Computed values

Q: What does a collision-limit estimate on r2SCAN-D4//PBE0-D3(BJ) give for the gas-phase reaction BH2(OEt) → BH2 + OEt (remark: not checked against measurements)?
A: The log10 of an upper bound on the high-pressure rate constant in s⁻¹ at 200 °C is -42.1, the log10 of an upper bound on the high-pressure rate constant in s⁻¹ at 300 °C is -31.4 and the log10 of an upper bound on the high-pressure rate constant in s⁻¹ at 400 °C is -23.9.